DFT results

| compound | symmetry | case | functional | remark | result |
|---|---|---|---|---|---|
| GaAl₅Ag₃Pd₃La₃ | P1, triclinic | middle dopant pair | r²SCAN | - | electronic density of states near the Fermi level (within about 0.4 eV) 0.600 states/eV per atom; pair interaction energy (negative = attractive) 0.002 eV |
| gallium selenide | Cm, monoclinic | - | PET-MAD-S 1.6+D3(BJ) (machine-learned potential) | - | Hill-averaged shear modulus GH 19.32 GPa; Young's modulus (Voigt–Reuss–Hill average) 48.37 GPa; Poisson's ratio from the Hill-averaged bulk and shear moduli 0.252 |
| Ca3CdO2S2 | Pmm2 | - | MVS | doubtful | hole effective mass mh* harmonically averaged over directions 0.782 mₑ |
| BaGa5 | P6/mmm | (10-10) surface, 7.9 Å film | GGA-PBEsol | - | theoretical band-gap energy 0.00 eV |
| Al₂GaInP₄ | P4̄m2, tetragonal | neutral V_In defect, 32-site supercell, all Δμ = 0 relative to the elemental phases | r²SCAN | - | ΔEf 4.61 eV |
| HfTi2Se | Cmcm | - | GGA-PBEsol | without LO-TO splitting | highest optical phonon frequency at Γ 295 1/cm |
| InPt₃ | P6₃/mmc, hexagonal | (0001) face, 4.6 Å slab | GGA-PBEsol | - | electronic density of states near the Fermi level (within about 0.2 eV) 1.053 states/eV per atom |
| GaAlNi₈Zr₄Sb₂ | C2/m, monoclinic | - | optPBE-vdW | doubtful: it includes the strain energy of another functional's geometry | enthalpy of formation -0.57 eV atom⁻¹ |
| AlZr₆N | R3̄, rhombohedral | - | PET-OMAD-S (machine-learned potential) | - | C44 39.29 GPa; Poisson's ratio from the Hill-averaged bulk and shear moduli 0.327; aggregate compressional wave velocity VP 5.061 km s⁻¹; polycrystalline shear wave velocity 2.566 km s⁻¹; θD from elastic constants 319.3 K |
| magnesium boron nitride | P4/mmm, tetragonal | Ni_B defect, 1/4 substitution | GGA-PBEsol | - | cell spin magnetic moment 1 μB; maximum local spin moment 0.988 μB |
| Mg5Y | - | (101) film, about 13 Å thick ({301} on the underlying tetragonal axes), with Cd for the outermost Mg | MGGAC | - | electronic density of states near the Fermi level (within about 0.2 eV) 0.612 states/eV per atom |
| InGa2As3 | P31m | S substituting for As (next to 4 Ga), 1 in 18 | r²SCAN | doubtful: the k-mesh, or the interpolation on it, may be too coarse | avg. dopant–NN distance (4 neighbors) 2.531 Å; volumetric strain based on volume per atom 0.712 % |
| Ba3Lu2O6 | I4/mmm | (101) surface, 12.6 Å film | HISS+SOC | - | theoretical lowest direct bandgap 4.443 eV |
| MoZrO₄ | I4₁/amd, tetragonal | - | DFT-LDA | - | net magnetic moment μ 0.33 Bohr magnetons per atom |
| cubic antiperovskite Ca₃GeO | - | W_Ca defect, 1/24 substitution | r²SCAN | doubtful | substitutional energy 5.37 eV |
| Zn₃HgS₃Te | P3m1, trigonal | (112̄0) face, 10.0 Å slab | HSE | - | theoretical lowest direct bandgap 1.903 eV |